We ran DFT-r2SCAN on Sr5Ag2O8 (space group No. 139) and found that its 1D u_rms(Ag) at 0 K is 0.034 Å, its 1D u_rms(Sr) at 0 K is 0.041 Å and its 1D u_rms(O) at 0 K is 0.059 Å. When holes in tri-α-PbO2-type ZnTa2O6 is calculated with r2SCAN + spin-orbit coupling, the absolute Seebeck coefficient S(T = 900 K) at doping level N = 1e+18 cm⁻³ is 807 μV K⁻¹, the absolute Seebeck coefficient S(T = 900 K) at doping level N = 1e+19 cm⁻³ is 609 μV K⁻¹, the absolute Seebeck coefficient S(T = 900 K) at doping level N = 1e+20 cm⁻³ is 411 μV K⁻¹ and the absolute Seebeck coefficient S(T = 900 K) at doping level N = 1e+21 cm⁻³ is 217 μV K⁻¹.